Compound; Space group; Functional; Reflectance (450 nm) [%]; Reflectance (550 nm) [%]; Reflectance (633 nm) [%]; Reflectance (650 nm) [%]
La₂MgIr₄Si₃; P4̄m2; r²SCAN; 46; 46; 47; 48
SrAuGa; P6₃/mmc; r²SCAN; 56; 61; 64; 65
NbSb; Cmcm; r²SCAN; 47; 51; 52; 52
Sr2Pt4Sn3Bi; P-4m2; r²SCAN; 45; 59; 64; 64
Sn3TeSe2; Immm; r²SCAN+rVV10; 67; 70; 64; 64
La₂Pd₄Al₃Si; P4̄m2; r²SCAN; 47; 55; 61; 62
Cu5Au2Si; I4/mmm; r²SCAN; 53; 59; 70; 71
Y₃Mg₂RhIr₂Sn; Amm2; r²SCAN; 55; 50; 52; 53
Ba₂NiPtN; P4/mmm; r²SCAN; 41; 42; 42; 42
YGa; Cmcm; r²SCAN; 39; 44; 47; 48
ZrRh2Pd; P4/mmm; r²SCAN; 57; 54; 46; 46
Ni₃Te₄Se₂; C2/m; r²SCAN; 55; 62; 65; 65